Ca3Mo2Si3O12 (Ia-3d), at 600 K
functional: r2SCAN+U
size of cubic forces relative to harmonic forces in per cent for classical thermal motion: 20
percent of heat-carrying phonon scattering due to four-phonon processes: 7
percentage of lattice thermal conductivity from wave-like tunnelling: 32